Computed values

BaPt3 in R-3m by r2SCAN+SOC (remark: doubtful) → Fermi velocity averaged over the Fermi surface 5.028 10⁵ m/s
MgTi2Au3 in P4/mmm by DFT-LDA → average DOS within approximately ±0.2 eV of the Fermi level 1.083 states/eV per atom, largest single-site spin moment (m_max) 0.000 Bohr magnetons
GaAl3AsSb3 in R3m, +3% uniaxial strain along [1-100], other dimensions held by PET-OMat-S+D3(BJ) (machine-learned potential) (remark: without LO-TO splitting) → ω_max(Γ) 351 1/cm
RbPdO6Br in P312 by r2SCAN meta-GGA (remark: doubtful) → harmonic average of the effective mass of holes over crystal directions 5.436 m_e
InAlN2 in R3m, -1.6% isotropic strain within the (10-10) plane by r2SCAN meta-GGA → calculated bandgap 1.3 eV; vs measured: Al0.5In0.5N (alloy, wurtzite, P63mc): optical gap = 2.56 eV (film, sputtered on sapphire, degenerate n-type 10^20-10^21 cm-3, Burstein-Moss shifted)
V5Mo2 in I4/mmm, same cell size and shape as Ta5Mo2 by DFT (PBEsol) → average DOS within approximately ±0.2 eV of the Fermi level 1.657 states/eV per atom
InGa2Al2As5 in I-4m2 by GFN1-xTB (tight binding) → VRH shear modulus G 23.27 GPa, Young's modulus (Voigt–Reuss–Hill average) 61.95 GPa, C11 97.88 GPa, C12 35.97 GPa, C13 51.36 GPa, C33 77.79 GPa
Rb2Te5 in C2/m by DFT (PBEsol) (remark: without LO-TO splitting) → ω_max(Γ) 145 1/cm
Sc4InAl in P-6m2 by DFT (PBEsol) → formation energy from the elements -0.4 eV per atom
AlGa3N3Sb in Cm by HSE06 hybrid DFT (remark: without LO-TO splitting) → ω_max(Γ) 886 1/cm
HfSnS3Te in P3m1, on the lattice of TiSnS3Te by r2SCAN+D3(BJ) → ⟨dNN⟩ 2.599 Å, avg. NN distance at the Hf site (6 neighbors) 2.537 Å
CdZnTe2 in Pmm2, -1% biaxial strain in the (001) plane by bond-order (force field) → lowest zone-center optical phonon frequency (negative if imaginary) 35.04 1/cm